First-principles data

## H$_{2}$O on Rh(111)
rev-vdW-DF2 results
shortest O–Rh bond length between adsorbate and surface: 2.27 angstrom
intramolecular O–H bond length of the adsorbed species: 0.98 angstrom